DFT results

* CdHgTe2 in P3m1, +0.5% biaxial strain in the (0001) plane: HSE06 computed energy gap 0.34 eV
* ScGaO3 in C2/m, #12: PBE computed energy gap 3.32 eV